Simulation summary

When orthorhombic YCrFeCoC (Pmmm) is calculated with r2SCAN, the near-Fermi-level density of states (DOS, window half-width ≈ 0.2 eV) is 0.578 states/eV per atom, the spin polarization ratio near the Fermi energy is -70.60 % and the maximum local spin moment is 2.214 μ_B. When NiAs-type NbS (P63/mmc) (at 5 GPa) is calculated with LDA, the near-Fermi-level density of states (DOS, window half-width ≈ 0.2 eV) is 0.623 states/eV per atom and the Fermi-surface average of vF is 5.405 10⁵ m/s. When trigonal diniobium carbide (P-3m1) (sheared by +1.2% between the [1-100] and [11-20] axes) is calculated with MS-PBEl, the near-Fermi-level density of states (DOS, window half-width ≈ 0.2 eV) is 0.396 states/eV per atom, the Fermi-surface average of vF is 3.084 10⁵ m/s, the total energy per atom referenced to zero strain is 0.847 meV atom⁻¹ and the tangential stress is 1.613 GPa. When Hf8Zn (I4/mmm) (at 3 GPa) is calculated with GAM, the near-Fermi-level density of states (DOS, window half-width ≈ 0.2 eV) is 0.934 states/eV per atom. When rhombohedral CuSnS3 (R-3) is calculated with BEEF-vdW, the near-Fermi-level density of states (DOS, window half-width ≈ 0.2 eV) is 0.695 states/eV per atom. When tetragonal Tl2NbBr4I2 (I4/mmm) is calculated with PBEsol, the near-Fermi-level density of states (DOS, window half-width ≈ 0.2 eV) is 0.854 states/eV per atom. In the lab, unstrained MnAl (τ, P4/mmm) shows an ordered moment of 1.94 μB (for Mn). We ran MS1 on cubic manganese aluminum (Pm-3m) ((001) in-plane biaxial strain of +2.4%) and found that its near-Fermi-level density of states (DOS, window half-width ≈ 0.2 eV) is 0.579 states/eV per atom, its Fermi-surface average of vF is 4.197 10⁵ m/s, its spin polarization ratio near the Fermi energy is -9.91 %, its maximum local spin moment is 2.586 μ_B, its total energy per atom referenced to zero strain is 8.832 meV atom⁻¹ and its mean in-plane stress (negative in compression) is -4.549 GPa. When trigonal GeSiC (P-3m1) is calculated with LDA, the near-Fermi-level density of states (DOS, window half-width ≈ 0.2 eV) is 0.180 states/eV per atom. When trigonal Pt3Zn2Sn (P-3m1) is calculated with PBEsol, the near-Fermi-level density of states (DOS, window half-width ≈ 0.2 eV) is 0.436 states/eV per atom. We ran PBEsol on cubic Ag2CuSn (Fm-3m) and found that its near-Fermi-level density of states (DOS, window half-width ≈ 0.2 eV) is 0.224 states/eV per atom and its Fermi-surface average of vF is 11.56 10⁵ m/s. When ZrMnZn3Hg (R3m) (+2.4% uniaxial strain along [0001]) is calculated with HSE06, the near-Fermi-level density of states (DOS, window half-width ≈ 0.2 eV) is 0.611 states/eV per atom, the spin polarization ratio near the Fermi energy is -28.99 % and the maximum local spin moment is 4.150 μ_B. When NbWSe4 (Cm) is calculated with rev-vdW-DF2, the near-Fermi-level density of states (DOS, window half-width ≈ 0.2 eV) is 0.526 states/eV per atom. When trigonal Fe3Pt2Ni (P3m1) is calculated with HSE06, the near-Fermi-level density of states (DOS, window half-width ≈ 0.2 eV) is 0.362 states/eV per atom, the spin polarization ratio near the Fermi energy is -33.45 % and the maximum local spin moment is 3.387 μ_B. We ran HSE06 on rhombohedral Mn3Fe2Ni2 (R3m) and found that its near-Fermi-level density of states (DOS, window half-width ≈ 0.2 eV) is 0.962 states/eV per atom. We ran TM on tetragonal PtCu3 (P4/nmm) ((001) in-plane biaxial strain of +1.2%) and found that its near-Fermi-level density of states (DOS, window half-width ≈ 0.2 eV) is 0.492 states/eV per atom. We ran PBEsol on orthorhombic nickel monosilicide (Pmmn) (sheared by +1.12% between the [001] and [010] axes) and found that its near-Fermi-level density of states (DOS, window half-width ≈ 0.2 eV) is 0.278 states/eV per atom, its Fermi-surface average of vF is 5.904 10⁵ m/s, its total energy per atom referenced to zero strain is 0.570 meV atom⁻¹ and its tangential stress is 1.455 GPa. We ran LDA on trigonal TiVMo2N4 (P3m1) and found that its near-Fermi-level density of states (DOS, window half-width ≈ 0.2 eV) is 0.463 states/eV per atom. When trigonal KSc2Cl6 (P-31m) (at the lattice parameters of KSc2Br6) is calculated with r2SCAN, the near-Fermi-level density of states (DOS, window half-width ≈ 0.2 eV) is 1.333 states/eV per atom. When tetragonal SrAg2Si2 (I4/mmm) is calculated with optB88-vdW, the near-Fermi-level density of states (DOS, window half-width ≈ 0.2 eV) is 0.296 states/eV per atom. We ran MVS on tetragonal SrInN (P4/nmm) and found that its near-Fermi-level density of states (DOS, window half-width ≈ 0.2 eV) is 0.157 states/eV per atom. We ran PBEsol on Ta3Pd2 (I4/mmm) (+3% biaxial strain in the (100) plane) and found that its near-Fermi-level density of states (DOS, window half-width ≈ 0.2 eV) is 0.715 states/eV per atom, its total energy per atom referenced to zero strain is 11.74 meV atom⁻¹ and its mean in-plane stress (negative in compression) is 2.801 GPa. We ran r2SCAN+SOC on monoclinic Rh3ReAs4 (Pm) ((001) in-plane biaxial strain of -2%) and found that its near-Fermi-level density of states (DOS, window half-width ≈ 0.2 eV) is 0.446 states/eV per atom. When orthorhombic Ni4Ru3Al (Pmmm) is calculated with WC, the near-Fermi-level density of states (DOS, window half-width ≈ 0.2 eV) is 1.187 states/eV per atom. We ran optB86b-vdW on hexagonal Y3Pd2In3 (P-62m) ((0001) in-plane biaxial strain of -2.4%) (remark: doubtful) and found that its near-Fermi-level density of states (DOS, window half-width ≈ 0.2 eV) is 0.699 states/eV per atom. We ran SCAN+rVV10 on La2CuAu3Pb4 (P-4m2) (on the lattice of La2CuAu3Sn4) (remark: doubtful) and found that its near-Fermi-level density of states (DOS, window half-width ≈ 0.2 eV) is 0.324 states/eV per atom. We ran PBEsol on orthorhombic Nb3GeN (Cmcm) (at the lattice parameters of V3GeN) and found that its near-Fermi-level density of states (DOS, window half-width ≈ 0.2 eV) is 0.366 states/eV per atom. We ran MS-B86bl on Au3BiTe4 (C2/m) and found that its near-Fermi-level density of states (DOS, window half-width ≈ 0.2 eV) is 0.337 states/eV per atom. We ran vdW-DF3-opt2 on cubic HfAuCuIn (F-43m) (at the lattice parameters of HfPdCuIn) and found that its near-Fermi-level density of states (DOS, window half-width ≈ 0.2 eV) is 0.327 states/eV per atom. We ran LDA on PuPt2Si2 (P4/nmm) (remark: not the ground state) and found that its near-Fermi-level density of states (DOS, window half-width ≈ 0.2 eV) is 2.370 states/eV per atom, its spin polarization ratio near the Fermi energy is 76.75 % and its maximum local spin moment is 4.993 μ_B. When rhombohedral AuVS2 (R-3m) (15 GPa) is calculated with PBEsol, the near-Fermi-level density of states (DOS, window half-width ≈ 0.2 eV) is 0.358 states/eV per atom and the Fermi-surface average of vF is 4.121 10⁵ m/s. We ran r2SCAN on rhombohedral HfPd4Al3 (R-3m) ((0001) in-plane biaxial strain of -1%) and found that its near-Fermi-level density of states (DOS, window half-width ≈ 0.2 eV) is 0.460 states/eV per atom, its total energy per atom referenced to zero strain is 2.023 meV atom⁻¹ and its mean in-plane stress (negative in compression) is -2.134 GPa. We ran r2SCAN-L on hexagonal palladium monotelluride (P6_3mc) and found that its near-Fermi-level density of states (DOS, window half-width ≈ 0.2 eV) is 0.894 states/eV per atom, its Fermi-surface average of vF is 5.087 10⁵ m/s and its total energy with respect to the P63/mmc structure is 204.2 meV atom⁻¹.